DFT results

- amorphous form of InGaZnO4, O atom (bonded to 3 In and 1 Zn; 2.72 Å from the defect) at an O vacancy holding two H (charge +2; as one H on metal and a hydroxyl; the missing O was bonded to 3 In and 1 Zn; nearest metals In at 2.0 Å, In at 2.3 Å, In at 2.4 Å, Zn at 2.4 Å and Zn at 3.0 Å): r2SCAN (remark: not checked against measurements; a learned potential made the glass; without the cell's charged background, about 0.2 eV higher per unit of positive charge; with the core hole its sign may differ) initial-state chemical shift of the O 1s binding energy from its mean in the defect-free film 0.37 eV, O 1s binding energy shift without final-state effects, relative to the same atom in the absence of the defect 0.50 eV